ωB97M-V//PBE0-D3(BJ) run on gas-phase reaction NiCl2(AsH3) → NiCl2 + AsH3 (remark: this method missed its lab check) finished: Gibbs free energy of reaction at 500 K and 1 bar = 2 kJ/mol, Gibbs free energy of reaction at 700 K and 1 bar = -22 kJ/mol
ωB97M-V//PBE0-D3(BJ) run on gas-phase reaction [InCl2(OAc)]2 → 2 InCl2(OAc) (remark: not checked against measurements) finished: Gibbs free energy of reaction at 500 K and 1 bar = 17 kJ/mol, Gibbs free energy of reaction at 700 K and 1 bar = -20 kJ/mol